First-principles data

compound & symmetry & case & theory & remark & result \\
\hline
Hf2Ti2CN3 & Pmmm & on the lattice of Hf2Zr2CN3 & LAK & - & mean density of states in a window of roughly ±0.2 eV centred on EF 0.374 states/eV per atom \\
SrAlSi & I4_1md, #109 & on the lattice of SrGaSi & DFT-HSE06 & - & mean density of states in a window of roughly ±0.2 eV centred on EF 0.335 states/eV per atom \\
ZrAl2 & P6/mmm, #191 & - & AM05 & - & mean density of states in a window of roughly ±0.2 eV centred on EF 0.401 states/eV per atom; ⟨vF⟩ 6.175 10⁵ m/s \\
Ag8In & I4/mmm, #139 & - & PBEsol+D3(BJ) & - & mean density of states in a window of roughly ±0.2 eV centred on EF 0.280 states/eV per atom \\
ZrPt2Ag & I4/mmm, #139 & - & DFT-HSE06 & - & mean density of states in a window of roughly ±0.2 eV centred on EF 0.303 states/eV per atom; ⟨vF⟩ 6.779 10⁵ m/s; G_VRH 83.47 GPa; E_Hill 219.3 GPa; elastic stiffness coefficient c11 258.6 GPa; elastic stiffness coefficient c12 154.8 GPa \\
TaNbRu4Pt2 & I4/mmm, #139 & - & mBEEF & - & mean density of states in a window of roughly ±0.2 eV centred on EF 0.677 states/eV per atom \\
T′-phase La2CuO4 & - & -2% biaxial strain in the (001) plane & DFT-PBEsol & - & mean density of states in a window of roughly ±0.2 eV centred on EF 0.103 states/eV per atom; ΔE vs. the undeformed cell 11.98 meV/atom; mean biaxial stress (tension positive) -7.015 GPa \\
L12 TiRh3 & - & +3% uniaxial strain along [001], other dimensions held & optB88-vdW & - & mean density of states in a window of roughly ±0.2 eV centred on EF 1.003 states/eV per atom; ⟨vF⟩ 3.823 10⁵ m/s; ΔE vs. the undeformed cell 13.04 meV/atom; σ (uniaxial, tension positive) 9.780 GPa \\
MoRu3 & Pmmn, #59 & - & MS-PBEl & - & mean density of states in a window of roughly ±0.2 eV centred on EF 0.948 states/eV per atom \\
NbTiN & P31m, #157 & on the lattice of NbVN & DFT-HSE06 & - & mean density of states in a window of roughly ±0.2 eV centred on EF 0.236 states/eV per atom \\
HfSc3In4 & I4/mmm, #139 & - & DFT-r2SCAN & - & mean density of states in a window of roughly ±0.2 eV centred on EF 0.857 states/eV per atom \\
Cu2Ga3 & P-3m1, #164 & +2.25% uniaxial strain along [0001], other dimensions held & MGGAC & - & mean density of states in a window of roughly ±0.2 eV centred on EF 0.346 states/eV per atom \\
Ba2Rh & P6_3mc, #186 & - & DFT (LDA) & - & mean density of states in a window of roughly ±0.2 eV centred on EF 0.691 states/eV per atom \\
In4AlAsSb4 & R3m, #160 & - & DFT-PBEsol & - & mean density of states in a window of roughly ±0.2 eV centred on EF 0.041 states/eV per atom \\
BaRh2GaAs & I4mm, #107 & - & LAK & - & mean density of states in a window of roughly ±0.2 eV centred on EF 0.256 states/eV per atom \\
Zr4N3 & R-3m, #166 & - & DFT-r2SCAN & - & mean density of states in a window of roughly ±0.2 eV centred on EF 0.532 states/eV per atom \\
PtAu4 & I4/m, #87 & +0.75% biaxial strain in the (100) plane & DFT-r2SCAN & - & mean density of states in a window of roughly ±0.2 eV centred on EF 0.311 states/eV per atom; ΔE vs. the undeformed cell 0.549 meV/atom; mean biaxial stress (tension positive) 0.679 GPa \\
TaNb5 & Cmmm, #65 & on the lattice of TaMo5 & DFT (LDA) & - & mean density of states in a window of roughly ±0.2 eV centred on EF 1.287 states/eV per atom \\
Cd2SeTe & Pmmn, #59 & - & DFT (LDA) & - & mean density of states in a window of roughly ±0.2 eV centred on EF 0.308 states/eV per atom \\
NbAu2 & P6/mmm, #191 & at 12 GPa & rSCAN & - & mean density of states in a window of roughly ±0.2 eV centred on EF 0.274 states/eV per atom; ⟨vF⟩ 6.872 10⁵ m/s \\
Ir2NiGa & P4/mmm, #123 & - & DFT-PBEsol & - & mean density of states in a window of roughly ±0.2 eV centred on EF 0.787 states/eV per atom; ⟨vF⟩ 3.358 10⁵ m/s; G_VRH 93.26 GPa; E_Hill 251.6 GPa; elastic stiffness coefficient c11 472.6 GPa; elastic stiffness coefficient c12 112.6 GPa \\
PtCuAl2 & I4/mmm, #139 & - & DFT-HSE06 & - & mean density of states in a window of roughly ±0.2 eV centred on EF 0.181 states/eV per atom; ⟨vF⟩ 13.41 10⁵ m/s \\
Ba3ZnO & Pm-3m & on the lattice of Ca3ZnO & DFT-HSE06 & - & mean density of states in a window of roughly ±0.2 eV centred on EF 0.850 states/eV per atom \\
PdNi2Sn4 & R-3m & - & BLYP & - & mean density of states in a window of roughly ±0.2 eV centred on EF 0.363 states/eV per atom \\
ZnWF6 & P312, #149 & - & MS-PBEl & doubtful: a missing or small moment may come from starting with too little spin, or none & mean density of states in a window of roughly ±0.2 eV centred on EF 1.795 states/eV per atom \\
CaNiCu4 & P-6m2, #187 & - & DFT-r2SCAN & - & mean density of states in a window of roughly ±0.2 eV centred on EF 0.349 states/eV per atom; intraband plasma frequency ωp (isotropic average) 4.934 eV; intraband plasma energy for polarisation parallel to the basal plane 4.845 eV; bare c-axis plasma frequency ωp,c 5.106 eV; orientationally averaged ρλ figure of merit 13.37 10⁻¹⁶ Ω m²; ρ0λ within the basal plane 14.30 10⁻¹⁶ Ω m² \\
Ti4IrAg & P4/mmm, #123 & - & MS0 & - & mean density of states in a window of roughly ±0.2 eV centred on EF 0.478 states/eV per atom \\
Nb3Pd & Pm-3n, #223 & - & TM & - & mean density of states in a window of roughly ±0.2 eV centred on EF 1.184 states/eV per atom \\
WRu & P4/nmm, #129 & - & DFT-HSE06 & - & mean density of states in a window of roughly ±0.2 eV centred on EF 0.711 states/eV per atom \\
HfTaNb & Imma, #74 & on the lattice of HfTaW & DFT-PBEsol & - & mean density of states in a window of roughly ±0.2 eV centred on EF 1.721 states/eV per atom; intraband plasma frequency ωp (isotropic average) 4.516 eV; orientationally averaged ρλ figure of merit 7.574 10⁻¹⁶ Ω m² \\
BaCa & Pm-3m, #221 & - & DFT-PBEsol & - & mean density of states in a window of roughly ±0.2 eV centred on EF 1.693 states/eV per atom; ⟨vF⟩ 2.475 10⁵ m/s; G_VRH 5.79 GPa; E_Hill 15.00 GPa; elastic stiffness coefficient c11 14.40 GPa; elastic stiffness coefficient c12 11.17 GPa \\
PbSi3CGe3 & Amm2, #38 & +2.25% biaxial strain in the (010) plane, other dimensions held & TPSS & - & mean density of states in a window of roughly ±0.2 eV centred on EF 0.265 states/eV per atom \\